According to r2SCAN, the (0 0 1) surface plane of orthorhombic Lu2Zn6Th2O6S7 in Amm2 (remark: may be polar) has a surface energy of 2.34 J/m2.
According to r2SCAN, the (1 3 0) surface plane of orthorhombic Hf3Pt2CuInSn2 in Imm2 has a surface energy of 1.94 J/m2.
According to r2SCAN+rVV10, the (0 0 1) surface plane of orthorhombic Ba2MgSe3 in Pnma has a surface energy of 0.56 J/m2.
At the r2SCAN level, the (10-10) surface of BeSi2B2 in P63mc shows a surface energy of 1.87 J/m2.
According to r2SCAN+rVV10, the (1 1 0) surface plane of orthorhombic Mg2MnN2 in Ibca has a surface energy of 1.73 J/m2.
According to r2SCAN+rVV10, the (1 2 1) surface plane of tetragonal ordered MgIn0.2Al1.8Te4 in I-4 (remark: may be polar) has a surface energy of 0.60 J/m2.
At the vdW-DF-cx level, the (0001) surface plane of trigonal silicon ditelluride in P-3m1 shows a surface energy of 0.19 J/m2.
At the r2SCAN level, the (1 0 0) surface plane of tetragonal rhodium orthovanadate in I4_1md shows a surface energy of 0.66 J/m2.
According to r2SCAN, the (510) surface of Sn5O6 in Cc has a surface energy of 0.42 J/m2.
According to r2SCAN, the (3 2 1) surface plane of tetragonal Th5AgIn2 in I4/mcm has a surface energy of 1.08 J/m2.
At the r2SCAN level, the (1 0 0) surface plane of cubic NaCu3Ga2Nb2O12 in Pn-3 shows a surface energy of 0.97 J/m2.
According to r2SCAN+U, the (310) surface of MgNiIr5CdB2 in Cmmm (no spin) has a surface energy of 1.92 J/m2.
According to r2SCAN+rVV10, the (100) surface of TlAgCdTe2 in Pnma has a surface energy of 0.35 J/m2.
At the r2SCAN level, the (31-1) surface of In3AsSe3 in Cm shows a surface energy of 0.46 J/m2.
According to r2SCAN, the (1 1 4) surface plane of tetragonal ordered PdHg0.75Cd0.25 in I4/mmm has a surface energy of 0.92 J/m2.
According to r2SCAN, the (10-11) surface plane of rhombohedral Al4IrF15 in R-3c (remark: may be polar) has a surface energy of 1.18 J/m2.
At the r2SCAN level, the (10-11) surface plane of trigonal Co3Be2Si in P-3m1 (nonmagnetic calculation) shows a surface energy of 3.31 J/m2.
At the r2SCAN level, the (1 1 0) surface plane of tetragonal PbVO3 shows a surface energy of 0.74 J/m2.
According to r2SCAN, the (11-20) surface plane of rhombohedral ordered Sn0.25Ge0.75Te in R3m has a surface energy of 0.27 J/m2.
At the r2SCAN level, the (331) surface of Heusler ScPd2Sn in Fm-3m shows a surface energy of 1.35 J/m2.
According to r2SCAN, the (21-30) surface plane of hexagonal RbCuAu4 in P-6m2 has a surface energy of 0.74 J/m2.
At the r2SCAN+rVV10 level, the (10-12) surface plane of trigonal La4Ir9B2 in P-3m1 shows a surface energy of 2.19 J/m2.
At the r2SCAN level, the (1 0 0) surface plane of tetragonal Cd2PI in I-42d shows a surface energy of 0.36 J/m2.
At the r2SCAN level, the (212) surface of Ta3VP4 in Pmm2 shows a surface energy of 2.28 J/m2.
According to r2SCAN, the (0 1 0) surface plane of orthorhombic Al2GeSe in Pna2_1 has a surface energy of 0.66 J/m2.
According to r2SCAN+rVV10, the (1 0 -1) surface plane of triclinic Cs7Zn12InSe16 in P1 has a surface energy of 0.43 J/m2.
At the r2SCAN level, the (21-30) surface plane of ReB2-type tungsten diboride in P6_3/mmc shows a surface energy of 3.62 J/m2.
At the PBEsol level, the (0 1 0) surface plane of orthorhombic Ca7CuZn8O16 in Pmn2_1 shows a surface energy of 1.12 J/m2.
According to r2SCAN, the (100) surface of Li2Mo3Se4 in P-1 (remark: may be polar) has a surface energy of 0.56 J/m2.
At the r2SCAN level, the (21-31) surface of ZrSn2 in P6222 shows a surface energy of 1.21 J/m2.
According to r2SCAN, the (2 1 1) surface plane of cubic Mg4W13Ru12 in I-43m has a surface energy of 2.77 J/m2.
At the r2SCAN level, the (100) surface of Nb3Ni2Si in Fd-3m (no spin) shows a surface energy of 2.75 J/m2.